Sc2IrPt (P4/mmm), (110) surface, 6.8 Å film; N12 (remark: doubtful: it includes the strain energy of another functional's geometry); surface energy: 1.64 J/m2
MgFe₆Ge₆ (magnesium iron germanide) (P6/mmm), Fe_Ge (q = 0) defect (site 2 of 3), 39-atom cell, from the pure elements; DFT-r2SCAN; ΔE_f: 0.26 eV
MoNi₆Al intermetallic (P4/mmm); r2SCAN+SOC; mean density of states in a window of roughly ±0.4 eV centred on E_F: 0.772 states/eV per atom
TaRh₂ intermetallic (Cmcm), (001) surface plane, 3.9 Å film; DFT-HSE06 (remark: doubtful: it includes the strain energy of another functional's geometry); surface energy: 2.66 J/m2